DFT results

SrPdF5 in C2/c by r2SCAN+rVV10 -> bulk elastic modulus 52 GPa
C2 Nb6 Ni3 V3 in Imm2, orthorhombic by r²SCAN -> heat of formation -0.38 eV per atom
(0 0 1)-oriented Cu1 Hf2 Sb3 surface in P-4m2, tetragonal by the study of adsorption in HSE06+D4 (starting from r2SCAN's structures) -> E_ads(H) from HSE06+D4 -0.25 eV, E_ads(N) from HSE06+D4 -0.24 eV, HSE06+D4 adsorption energy difference (H minus N) -0.01 eV
Ag1 P1 Sn2 in R-3m, rhombohedral by r²SCAN -> bulk elastic modulus 67 GPa
Cu2O in Pn-3m by r²SCAN -> ρ 6.21 g/cm^3, decomposition energy (negative if stable) 27 meV atom⁻¹, atomisation energy per atom 4.03 eV per atom; vs experimental value: density 6.1 g/cm³ (Cu2O type, 293 K, X-ray density), cohesive energy 3.8 eV per atom (heat of atomization of crystalline solid)
B2 Ge1 O6 Pb1 in R-3, rhombohedral by r2SCAN for the defects, against the other code's G0W0 band edges -> p-type pinning level above the G0W0 valence band edge 1.78 eV
B4 Ta1 Ti1 in P6/mmm, hexagonal by r²SCAN -> cell volume per atom 8.8 A^3/atom
Er1 Na1 O6 Ti2 in Pmn2_1, orthorhombic by the study of doping limits (r2SCAN, against HSE06's band edges) -> E_CBM − E_pin for n-type doping 0.31 eV, p-type doping limit relative to the valence band maximum 2.39 eV
Ti2N in P4/mmm by r²SCAN -> bulk elastic modulus 213 GPa
(3 1 -1)-oriented N3 Sc2 Ti2 surface in C2/m, monoclinic by r²SCAN -> surface energy γ 1.53 J m-2
Ni1 O48 P16 Sn4 Zn3 in P1, triclinic by r²SCAN -> cell volume per atom 14.2 A^3/atom
As4 Mg1 Sn2 Zn1 in I-4, tetragonal, substitutional rhodium on the tin site (RhSn) by r2SCAN+rVV10, against HSE06's band edges -> depth of the donor charge transition level from the CBM 0.64 eV, acceptor transition level relative to the valence band maximum 0.68 eV, min(ET − EV, EC − ET) for the deepest defect level 0.34 eV, photon energy ħω_max at the maximum of the defect emission band 0.48 eV, classical capture barrier height in the configuration coordinate diagram 0.38 eV